DFT results

1. amorphous HfO2 with 6.7×10¹⁴ OH/cm², tris(cyclopentadienyl)lanthanum adsorbed on a full inhibitor layer of aniline (bound by aniline + OH* → C6H6N* + H2O; 4.2 per nm²), less one molecule per cell,, 1.19 nm² supercell: transition-state theory on HSE06-D3(BJ)//r2SCAN+rVV10 (remark: not checked against measurements; one patch of a glass that a learned potential made; with estimated vibrations) E_a(molecular desorption, 250 °C) in the Arrhenius rate law 1.10 eV, decadic logarithm of the molecular desorption rate constant in s⁻¹ at 150 °C 6.6, decadic logarithm of the molecular desorption rate constant in s⁻¹ at 250 °C 9.2, decadic logarithm of the molecular desorption rate constant in s⁻¹ at 350 °C 10.8
2. bare Ru(0001), bis(ethylcyclopentadienyl)ruthenium adsorbed on a full inhibitor layer of phenylphosphonic acid (bound by PhPO3H2 → PC6H6O3* + ½ H2; 1.9 per nm²), less one molecule per cell,, 1.57 nm² cell: transition-state theory on rev-vdW-DF2//r2SCAN+rVV10 (remark: not checked against measurements; with estimated vibrations) E_a(molecular desorption, 250 °C) in the Arrhenius rate law 1.32 eV, decadic logarithm of the molecular desorption rate constant in s⁻¹ at 150 °C 2.8, decadic logarithm of the molecular desorption rate constant in s⁻¹ at 250 °C 5.8, decadic logarithm of the molecular desorption rate constant in s⁻¹ at 350 °C 7.8
3. bare TiN(100), RuO4 adsorbed on a full inhibitor layer of hexafluoroacetylacetone (enol) (bound by Hhfac → C5HO2F6* + ½ H2; 2.8 per nm²), less one molecule per cell,, 1.78 nm² cell: transition-state theory on rev-vdW-DF2//r2SCAN+rVV10 (remark: not checked against measurements; its electronic state is in doubt; with estimated vibrations) E_a(molecular desorption, 250 °C) in the Arrhenius rate law 6.18 eV, decadic logarithm of the molecular desorption rate constant in s⁻¹ at 150 °C -55.8, decadic logarithm of the molecular desorption rate constant in s⁻¹ at 250 °C -41.7, decadic logarithm of the molecular desorption rate constant in s⁻¹ at 350 °C -32.2
4. clean (110) surface of tungsten, MoCl5 adsorbed on a full inhibitor layer of butanethiol (bound by BuSH → C4H9S* + ½ H2; 6.1 per nm²), 1.48 nm² supercell: transition-state theory on rev-vdW-DF2//r2SCAN+rVV10 (remark: not checked against measurements; each molecule is taken to wait as the bound ion; the adsorbed precursor is ionized, so this holds only at about one per cell; with estimated vibrations) E_a(molecular desorption, 400 °C) in the Arrhenius rate law 1.17 eV, decadic logarithm of the molecular desorption rate constant in s⁻¹ at 250 °C 5.6, decadic logarithm of the molecular desorption rate constant in s⁻¹ at 400 °C 8.1, decadic logarithm of the molecular desorption rate constant in s⁻¹ at 550 °C 9.7
5. methylated a-SiO2 (SiOCH model) with 2.8 Si-CH3 and 1.4 OH per nm², dicobalt hexacarbonyl tert-butylacetylene adsorbed on a full inhibitor layer of (dimethylamino)trimethylsilane (bound by SiMe3(NMe2) + H* → SiC3H9* + C2H7N; 0.7 per nm²), 1.45 nm² supercell: transition-state theory on HSE06-D3(BJ)//r2SCAN+rVV10 (remark: not checked against measurements; one patch of a glass that a learned potential made; the slab may have a lower form; with estimated vibrations) E_a(molecular desorption, 250 °C) in the Arrhenius rate law 0.73 eV, decadic logarithm of the molecular desorption rate constant in s⁻¹ at 150 °C 10.2, decadic logarithm of the molecular desorption rate constant in s⁻¹ at 250 °C 11.9, decadic logarithm of the molecular desorption rate constant in s⁻¹ at 350 °C 13.0